Cd3Ag2P10 in R3m, sulfur substituting for phosphorus (S_P), Wyck. 9b, frac. coords. 0.18 0.82 0.24 by r2SCAN with HSE06 band edges -> N_unpaired (q = +1) 0.00, N_unpaired (q = 0) 1, N_unpaired (q = -1) 0.00
Li2GeO3 in Cmc21, hydrogen interstitial defect (H_i) by r2SCAN with HSE06 band edges -> N_unpaired (q = +1) 0.00, N_unpaired (q = 0) 1, N_unpaired (q = -1) 0.00
K3CO3F in R-3c, oxygen-site vacancy (V_O) by r2SCAN with HSE06 band edges (remark: further charges may be stable) -> N_unpaired (q = +2) 0.00, N_unpaired (q = +1) 1, N_unpaired (q = 0) 0.00
SrZn2As2O8 in P21/c, aluminum substituting for zinc (Al_Zn), Wyckoff position 4e at (0.08, 0.69, 0.05) by r2SCAN with HSE06 band edges -> N_unpaired (q = +1) 0.00, N_unpaired (q = 0) 1, N_unpaired (q = -1) 0.00
cubic Mg3P2, scandium substituting for magnesium (Sc_Mg) by r2SCAN with HSE06 band edges (remark: further charges may be stable) -> N_unpaired (q = +1) 0.00, N_unpaired (q = 0) 1
Zn2OS in I-42d, nitrogen substituting for oxygen (N_O) by r2SCAN with HSE06 band edges -> N_unpaired (q = 0) 1, N_unpaired (q = -1) 0.00
ZnLa2BaS5 in I4/mcm, barium on the lanthanum site (Ba_La) by r2SCAN with HSE06 band edges (remark: further charges may be stable) -> N_unpaired (q = 0) 1, N_unpaired (q = -1) 0.00
Na2SiO2(OH)2·4H2O in P-1, Al on Si's site by r2SCAN+rVV10 with HSE06 band edges (remark: further charges may be stable) -> N_unpaired (q = 0) 1, N_unpaired (q = -1) 0.00